First-principles data

r2SCAN+rVV10 gives the band of the Hf-O stretch of OH bonded to Hf (mixed with the bend of OH bonded to Hf; the 3rd highest in wavenumber of 3 such; 2 modes per cell) at the reacting site before the step Hf-O-H* + GaMe3 → Hf-O-GaMe2* + CH4 (earlier: HfCl4 binds at O-H and loses Cl as HCl, then H2O replaces the grafted group's Cl with OH, releasing HCl (three times)) on alpha-cristobalite SiO₂ (101) surface carrying 4.9 × 10¹⁴ single silanols/cm² (A_cell = 1.6 nm²) (remark: such values missed their lab check in r2SCAN+rVV10) a harmonic wavenumber of the lowest mode in the band of 536 cm-1, a highest harmonic normal-mode frequency within the band of 552 cm-1, a ν̃_harm (E ⊥ surface) of 538 cm-1 and a band position (harmonic, electric vector parallel to the surface) of 546 cm-1.